Simulation summary

BaReCl$_6$ in #148 / HSE06 / calculated least direct gap 2.99 eV
Rb4CdF6 in R-3c / r²SCAN / calculated least direct gap 5.49 eV
Rb2K2BeAs2 in R-3m / HSE06 / calculated least direct gap 1.51 eV / calculated band gap with spin-orbit coupling 1.42 eV
Ca$_2$TaWO$_6$ in #146 / HSE06 / calculated least direct gap 2.07 eV
Sr$_4$As$_2$Se in #227 / r2SCAN+rVV10 / calculated least direct gap 1.18 eV
Na$_2$TlNp$_3$Te$_6$ in #12 / HSE06 / calculated least direct gap 1.50 eV
Sc$_2$O$_2$Se in #70 / HSE06 / calculated least direct gap 2.96 eV / calculated band gap with spin-orbit coupling 2.92 eV
BaSe$_2$O$_5$ in #15 / HSE06 / calculated least direct gap 4.47 eV / calculated band gap with spin-orbit coupling 4.33 eV